First-principles data

[GGA-PBEsol] PdCoGe4 (R-3m), neutral H(i), 24-atom host supercell, chemical potentials taken from the elemental phases (remark: doubtful: it relaxed to a cell whose proportions differ from the given one's by over 8%): formation enthalpy = 0.64 eV
[r²SCAN] Zn4PtRhLa2 (Amm2): mean density of states in a window of roughly ±0.4 eV centred on EF = 0.443 states/eV per atom
[r²SCAN] ordered Hf0.875Ti0.125C (C2/m), Sc(Hf) (site 4 of 4), with 7.14% scandium: mean density of states in a window of roughly ±0.4 eV centred on EF = 0.151 states/eV per atom
[r²SCAN+D3(BJ)] ordered ZrSnS3.5Se0.5 (Pm), neutral Zr(i), 24-atom host supercell, chemical potentials taken from the elemental phases: formation enthalpy = -3.42 eV
[GGA-PBEsol] YCaS2 (110) surface (P4/mmm), thickness t = 8.3 Å: mean density of states in a window of roughly ±0.2 eV centred on EF = 0.267 states/eV per atom
[rev-vdW-DF2] avogadrite (KBF4), (100) slab, thickness t = 13.0 Å: theoretical bandgap energy = 7.00 eV
[r²SCAN+SOC] Pt2Pd3Zn2 (C2/m): mean density of states in a window of roughly ±0.2 eV centred on EF = 0.585 states/eV per atom
[MACE-MPA-0 (machine-learned potential)] BiMnCsCl6 (P312) (remark: without LO-TO splitting): maximum zone-center phonon frequency (no LO-TO splitting) = 245 cm^-1
[SCAN] PbSnTe2 (R-3m), (11-20) surface, 11.2 Å film (remark: doubtful: it includes the strain energy of another functional's geometry): surface energy per unit area = 0.38 J/m^2
[r²SCAN] SrAg3Ga2 (C2/m): average volume per atom = 21.4 Å^3/atom
[EV93] Ga4Cu3InO8 (Pmm2), neutral Va(Ga) (site 1 of 2), 32-site supercell (remark: doubtful): net μ_spin per cell = 0.308 Bohr magnetons, largest local magnetic moment (spin contribution) = 0.088 Bohr magnetons
[r²SCAN50] 2H-SnS2, Ta(Sn), site fraction 1/9: theoretical HOMO-LUMO gap = 0.000 eV, largest local magnetic moment (spin contribution) = 0.500 Bohr magnetons